First-principles data

r2SCAN run on tetragonal Pd8In2Te (P4/mmm) finished: electrons per atom (filled shells, Te 5s) = 1.7, band centre from the Fermi level (filled shells, Te 5s) = -13.00 eV, electrons per atom (filled shells, Te 5p) = 4.0, band centre from the Fermi level (filled shells, Te 5p) = -4.98 eV